Calculated properties

Crystal  Symmetry  System  Method  Remark  Magnetic moment [μB per atom]
NpAlGa  P6/mmm, No. 191  -  PBEsol+SOC  -  0.99
Co3GeSi  Cmcm, No. 63  spins alternating (100) planes  DFT-LDA  -  0.00
PrCO  C2/m, No. 12  on the lattice of LaCO  PBEsol+SOC  -  0.65
FePdS2  P-6m2  -  r2SCAN meta-GGA  -  0.63
manganese disulphide  P63mc, No. 186  -3.6% biaxial strain in the (0001) plane  optB88-vdW  -  0.87
CuCr5Se8  F-43m  +2.4% biaxial strain in the (001) plane  WC  -  1.07
MgRuCo2C  P4/mmm  -3% biaxial strain in the (001) plane  r2SCAN meta-GGA  -  0.39
RhCo3  Imm2, No. 44  -  r2SCAN meta-GGA  -  1.58
Ir2Co3AgNi2Al8  Amm2, No. 38  on the lattice of Ir2AgPt3Ni2Al8  GGA-PBEsol  -  0.03
Fe2Rh3Pt2Ni  Pmm2, No. 25  -  DFT-LDA  -  0.79
Mn3PtNi2  Pmma, No. 51  -  HSE06 hybrid DFT  -  2.34
W2MnPtNi2  P4mm, No. 99  -  LAK  not the ground state  0.73
Ca2RuCuO6  R3, No. 146  on the lattice of Ca2RuAgO6  r2SCAN meta-GGA  doubtful  0.10
FeNi5  P-62m, No. 189  on the lattice of PdNi5  r2SCAN meta-GGA  -  1.07
Co7Pt  Fm-3m, No. 225  +3% biaxial strain in the (001) plane, other dimensions held  GGA-PBEsol  -  1.52
ZrCo5  F-43m, No. 216  -  r2SCAN meta-GGA  -  1.28
FeTeCl7  P1  -  TPSSh  -  0.56
MnPtSe4  C2/m, No. 12  -  HSE06 hybrid DFT  -  0.50
Ba2LaRuO6  R-3, No. 148  +0.8% uniaxial strain along [1-100]  GGA-PBEsol  -  0.30
GdSbO4  I41/a, No. 88  -  HSE12  -  1.17
Co3Cu  P-6m2, No. 187  -  WC  -  1.16
AgNaVF6  F-43m, No. 216  -  GGA-PBEsol  -  0.11
Co2Rh4Ni5  P-1  -  HISS  -  1.23
Fe6CoNi3  P4mm, No. 99  -  r2SCAN meta-GGA  -  1.99